Simulation summary

[r²SCAN+rVV10] Al3AsSe3 in Cm, at 300 K: 50% thermal conductivity accumulation frequency at 100 nm grain size = 73 cm^-1, 90% thermal conductivity accumulation frequency at 100 nm grain size = 128 cm^-1
[r²SCAN+rVV10] ScPSe2S2 in P-1, at 600 K: 50% thermal conductivity accumulation frequency at 100 nm grain size = 40 cm^-1, 90% thermal conductivity accumulation frequency at 100 nm grain size = 116 cm^-1
[r²SCAN+U] Ni2SrF6 in P-31m, at 300 K: 50% thermal conductivity accumulation frequency at 100 nm grain size = 67 cm^-1, 90% thermal conductivity accumulation frequency at 100 nm grain size = 165 cm^-1
[r²SCAN+rVV10] ordered Mg0.2Cd0.8S in I-4, at 300 K: 50% thermal conductivity accumulation frequency at 100 nm grain size = 37 cm^-1, 90% thermal conductivity accumulation frequency at 100 nm grain size = 78 cm^-1
[r2SCAN meta-GGA] HfCrCuS4 in Imma, at 600 K: 50% thermal conductivity accumulation frequency at 100 nm grain size = 50 cm^-1, 90% thermal conductivity accumulation frequency at 100 nm grain size = 181 cm^-1
[r2SCAN meta-GGA] Ba3ZnTa2O9 in P-3m1, at 600 K: 50% thermal conductivity accumulation frequency at 100 nm grain size = 99 cm^-1, 90% thermal conductivity accumulation frequency at 100 nm grain size = 365 cm^-1
[r2SCAN meta-GGA] half-Heusler CoTiSb, at 300 K: 50% thermal conductivity accumulation frequency at 100 nm grain size = 108 cm^-1, 90% thermal conductivity accumulation frequency at 100 nm grain size = 225 cm^-1
[r2SCAN meta-GGA] Ru2MgSr6O12 in C2/m, at 300 K: 50% thermal conductivity accumulation frequency at 100 nm grain size = 70 cm^-1, 90% thermal conductivity accumulation frequency at 100 nm grain size = 379 cm^-1